Simulation summary

[PBEsol] Hf2TiAg (P4/mmm): ρ(300 K) = 54 μΩ cm
[PBEsol] TaNi₆Cu (P-6m2, No. 187): ρ(300 K) = 25 μΩ cm
[PBEsol] ZrSnTe (P4/nmm, No. 129): ρ(300 K) = 31 μΩ cm
[r2SCAN] LaAuZn₂Sn (I4mm, No. 107), at the lattice parameters of SrAuZn₂Sn: ρ(300 K) = 30 μΩ cm
[PBEsol] WNbCSn (P-6m2): ρ(300 K) = 36 μΩ cm
[PBEsol] WTa₂Mo₆ (P-31m, No. 162): ρ(300 K) = 5 μΩ cm
[r2SCAN] Ta₂RhSi₂ (P4/mbm, No. 127): ρ(300 K) = 90 μΩ cm
[PBEsol] Cu₃Ga₂ (C2/m, No. 12): ρ(300 K) = 6 μΩ cm
[PBEsol] PdAlO₂ (P6₃/mmc, No. 194): ρ(300 K) = 3 μΩ cm
[r2SCAN] Ti₃ZrRu₄ (Pmmm, No. 47): ρ(300 K) = 6 μΩ cm
[r2SCAN] Mo₂RuNi (Cmmm, No. 65): ρ(300 K) = 13 μΩ cm
[PBEsol] Mg₂La₃In (P4/mmm, No. 123): ρ(300 K) = 95 μΩ cm
[PBEsol] Zr₂ZnIn (Pmmm, No. 47): ρ(300 K) = 24 μΩ cm
[PBEsol] SrCuSn (P4/nmm, No. 129): ρ(300 K) = 33 μΩ cm
[PBEsol] PtGaGe (F-43m): ρ(300 K) = 14 μΩ cm
[r2SCAN] YSc₂InN (P4/mmm, No. 123): ρ(300 K) = 25 μΩ cm
[PBEsol] ZrTi₂Pd (P4/mmm, No. 123): ρ(300 K) = 34 μΩ cm
[PBEsol] LaYCu₂ (Amm2, No. 38): ρ(300 K) = 75 μΩ cm
[PBEsol] Ni₂In₂Ge (P-3m1, No. 164): ρ(300 K) = 13 μΩ cm
[PBEsol] In2NAs (P3m1): ρ(300 K) = 60 μΩ cm
[r2SCAN] CaPd2PGe (I4mm): ρ(300 K) = 29 μΩ cm
[r2SCAN] TiTaNbRh (F-43m), on the lattice of TiTaMoRh: ρ(300 K) = 23 μΩ cm
[r2SCAN] CuAl₃ (P-3m1, No. 164): ρ(300 K) = 4 μΩ cm
[r2SCAN] Ti₂PtPdGa₂ (P-6m2, No. 187): ρ(300 K) = 27 μΩ cm